Computed values

* bare α-Al2O3(0001), surface Al atom (bonded to 3 O, and to O of the adsorbate; 0.4 Å above the adsorbate-free surface's top heavy atom) beside reacted HCOOH (split into CHO2 (on Al) and H (on O)), coverage 0.73 per nm²: r2SCAN ΔSCF on r2SCAN+rVV10 geometries (remark: its calibration, in a metal, may not carry over; other products may be lower) Al 2p3/2 binding energy (referenced to the vacuum level of the adsorbate-free surface, calibrated to one measured line) 78.09 eV
* clean RuAl(110) surface, surface Al atom (bonded to 6 Ru and 4 Al, and to Ga of the adsorbate; 0.1 Å below the adsorbate-free surface's top heavy atom; one of 2 alike) beside reacted GaEt3 (split into C2H5Ga (on Al and Ru) and 2 × C2H5 (on Ru)), areal coverage of 1.00 per square nanometer: r2SCAN ΔSCF on r2SCAN+rVV10 geometries (remark: its lab check passed, but had no case like this; its calibration, in a metal, may not carry over; other products may be lower) Al 2p3/2 core-level binding energy relative to E_F (calibrated against one experimental peak) 72.34 eV